{"compound": "InGaZnO₄ with an amorphous structure", "system": "Ga atom (bonded to 4 O; 3.89 Å from the defect) at interstitial H (charge -1; as H on metal; nearest metals Zn at 1.7 Å, In at 2.1 Å, Zn at 2.9 Å, Ga at 3.0 Å and In at 3.2 Å)", "method": "LAK on r²SCAN geometries", "remark": "such values missed their lab check; a learned potential made the glass; usually not the lowest form at this charge; includes a lasting rearrangement of the glass", "quadrupole coupling C_Q of ⁷¹Ga [MHz]": 9.3}